Simulation summary

Task: estimate the RPBE result for O2/TiN(100), clean surface (molecular adsorbate, areal density 0.86 nm⁻²).
Answer: shortest interfacial O-Ti bond, adsorbate O to substrate Ti 1.95 Å

Q: What does r2SCAN+rVV10 give for SiMe3(OMe) adsorbed on bare C54-TiSi2(001) (molecular adsorbate, areal density 0.64 nm⁻²) (remark: the thin slab distorts; the surface is metastable, as it has a lower form; at best metastable, as a reacted form is lower in r2SCAN+rVV10; a bond of the surface opens)?
A: The shortest interfacial O-Ti bond, adsorbate O to substrate Ti is 2.16 Å, the largest Δr(Si–O) upon adsorption is 0.068 Å, the largest Δr(C–O) upon adsorption is 0.043 Å and the largest Δr(Si–C) upon adsorption is -0.012 Å.

Task: estimate the RPBE result for H2O on an otherwise clean Ti(0001) surface (molecular adsorbate, areal density 0.84 nm⁻²) (remark: the slab's magnetism is unchecked; at best metastable, as a reacted form is lower in r2SCAN+rVV10).
Answer: shortest interfacial O-Ti bond, adsorbate O to substrate Ti 2.22 Å

Q: What does r2SCAN+rVV10 give for MeOH adsorbed on fluorinated anatase TiO2(101), with 5.2 terminal F and 5.2 bridging F per nm² (molecular adsorbate, areal density 0.86 nm⁻²)?
A: The shortest interfacial O-Ti bond, adsorbate O to substrate Ti is 2.18 Å, the shortest O-H···F hydrogen bond length, from adsorbate H to acceptor F is 1.76 Å, the largest Δr(C–O) upon adsorption is 0.024 Å, the largest Δr(O–H) upon adsorption is 0.015 Å and the largest Δr(C–H) upon adsorption is -0.006 Å.